Within PBEsol, a (10-10) slab of wurtzite AlN (8.1 Å slab) is found to have an average nearest-neighbor distance ⟨dNN⟩ of 1.829 Å, a slab thickness between the outermost nuclei of 6.231 Å and a shortest nearest-neighbor distance of 1.775 Å.

The (11-20) surface of InGa4As5 (R3m) (8.3 Å film) was studied in PBE, where its average nearest-neighbor distance ⟨dNN⟩ equals 2.492 Å, its slab thickness between the outermost nuclei equals 7.241 Å and its shortest nearest-neighbor distance equals 2.458 Å.

Within PBE+D3(BJ), a sheet of ScSbTe3 (P2/m) (3 layers) is found to have an average nearest-neighbor distance ⟨dNN⟩ of 2.912 Å, a separation of the outermost nuclei along the surface normal of 27.37 Å and an average spacing between adjacent layers of 10.07 Å.

A (001) slab of CoFe (Imma, No. 74) (8.1 Å slab) was studied in PBE, where its average nearest-neighbor distance ⟨dNN⟩ equals 2.417 Å, its slab thickness between the outermost nuclei equals 6.103 Å and its shortest nearest-neighbor distance equals 2.375 Å.

Within PBEsol, a (110) slab of Hf3AlN (Cmcm, No. 63) (9.5 Å slab) is found to have an average nearest-neighbor distance ⟨dNN⟩ of 2.283 Å, a slab thickness between the outermost nuclei of 8.195 Å and a shortest nearest-neighbor distance of 2.044 Å.

Within PBEsol, a (0001) slab of hexagonal close-packed Pd (11.4 Å slab) is found to have an average nearest-neighbor distance ⟨dNN⟩ of 2.719 Å, a slab thickness between the outermost nuclei of 9.087 Å and a shortest nearest-neighbor distance of 2.719 Å.

Within PBE, a (010) slab of MgSn2O3 (P21/m, No. 11) (8.0 Å slab) is found to have an average nearest-neighbor distance ⟨dNN⟩ of 2.066 Å, a slab thickness between the outermost nuclei of 6.101 Å and a shortest nearest-neighbor distance of 1.944 Å.

Within PBEsol, the (11-20) surface of GaVC2 (R3m) (6.5 Å film) is found to have an average nearest-neighbor distance ⟨dNN⟩ of 1.875 Å, a slab thickness between the outermost nuclei of 5.110 Å and a shortest nearest-neighbor distance of 1.778 Å.

A (11-20) slab of ScNbC2 (R-3m, No. 166) (6.3 Å slab) was studied in PBEsol, where its average nearest-neighbor distance ⟨dNN⟩ equals 2.083 Å, its slab thickness between the outermost nuclei equals 4.701 Å and its shortest nearest-neighbor distance equals 2.022 Å.

Within rVV10, a 2D form of GeBi2S2Te2 (R3m, No. 160) (2L) is found to have an average nearest-neighbor distance ⟨dNN⟩ of 2.890 Å, a separation of the outermost nuclei along the surface normal of 24.61 Å and an average spacing between adjacent layers of 13.58 Å.

A 2D form of hexagonal GaS (4L) was studied in PBE+D3(BJ), where its average nearest-neighbor distance ⟨dNN⟩ equals 2.341 Å, its separation of the outermost nuclei along the surface normal equals 27.70 Å and its average spacing between adjacent layers equals 7.687 Å.

A (110) slab of NiCuAl2 (P4/mmm, No. 123) (4.1 Å slab) was studied in PBE, where its average nearest-neighbor distance ⟨dNN⟩ equals 2.487 Å, its slab thickness between the outermost nuclei equals 2.214 Å and its shortest nearest-neighbor distance equals 2.456 Å.

The (010) surface of Hf4CN (Cmmm) (11.4 Å film) was studied in PBE, where its average nearest-neighbor distance ⟨dNN⟩ equals 2.237 Å, its slab thickness between the outermost nuclei equals 10.49 Å and its shortest nearest-neighbor distance equals 2.196 Å.

Within PBE, the (10-10) surface of cinnabar-type CdTe (P3221) (13.3 Å film) is found to have an average nearest-neighbor distance ⟨dNN⟩ of 2.773 Å, a slab thickness between the outermost nuclei of 14.03 Å and a shortest nearest-neighbor distance of 2.754 Å.

A (100) slab of WGe2 (I4/mmm, No. 139) (5.0 Å slab) was studied in PBE, where its average nearest-neighbor distance ⟨dNN⟩ equals 2.573 Å, its slab thickness between the outermost nuclei equals 3.583 Å and its shortest nearest-neighbor distance equals 2.384 Å.

Within PBEsol, a (010) slab of HfZrIn2 (P21/m, No. 11) (6.1 Å slab) is found to have an average nearest-neighbor distance ⟨dNN⟩ of 2.904 Å, a slab thickness between the outermost nuclei of 5.323 Å and a shortest nearest-neighbor distance of 2.856 Å.

A (11-20) slab of LaAgO2 (P63/mmc, No. 194) (5.8 Å slab) was studied in PBE, where its average nearest-neighbor distance ⟨dNN⟩ equals 2.106 Å, its slab thickness between the outermost nuclei equals 3.625 Å and its shortest nearest-neighbor distance equals 2.037 Å.

The (10-10) surface of Mg2Pb (P-3m1) (14.7 Å film) was studied in r2SCAN, where its average nearest-neighbor distance ⟨dNN⟩ equals 3.086 Å, its slab thickness between the outermost nuclei equals 12.76 Å and its shortest nearest-neighbor distance equals 3.046 Å.

Within r2SCAN, a (001) slab of Cu (Fm-3m, No. 225) (3.6 Å slab) is found to have an average nearest-neighbor distance ⟨dNN⟩ of 2.460 Å, a slab thickness between the outermost nuclei of 1.690 Å and a shortest nearest-neighbor distance of 2.460 Å.

A (100) slab of MgFeF4 (Cmmm, No. 65) (13.3 Å slab) was studied in PBEsol, where its average nearest-neighbor distance ⟨dNN⟩ equals 1.979 Å, its slab thickness between the outermost nuclei equals 12.78 Å and its shortest nearest-neighbor distance equals 1.879 Å.

A sheet of Ge5S7Se3 was studied in PBEsol, where its average nearest-neighbor distance ⟨dNN⟩ equals 2.422 Å, its separation of the outermost nuclei along the surface normal equals 3.167 Å, its a-axis lattice constant equals 3.454 Å, its unit-cell edge length b equals 29.80 Å and its mean interatomic distance between germanium and its 6 nearest neighbouring atoms equals 2.448 Å.

A 2D form of CdI2-type HfSe2 (3L) was studied in PBE+D3(BJ), where its average nearest-neighbor distance ⟨dNN⟩ equals 2.671 Å, its separation of the outermost nuclei along the surface normal equals 15.37 Å and its average spacing between adjacent layers equals 6.095 Å.

Within PBEsol, a (11-20) slab of Sr2PtAgAs2 (P-6m2, No. 187) (6.5 Å slab) is found to have an average nearest-neighbor distance ⟨dNN⟩ of 2.669 Å, a slab thickness between the outermost nuclei of 4.845 Å and a shortest nearest-neighbor distance of 2.408 Å.

A (11-20) slab of GaAlNAs (R3m, No. 160) (7.1 Å slab) was studied in PBE, where its average nearest-neighbor distance ⟨dNN⟩ equals 2.039 Å, its slab thickness between the outermost nuclei equals 6.714 Å and its shortest nearest-neighbor distance equals 1.854 Å.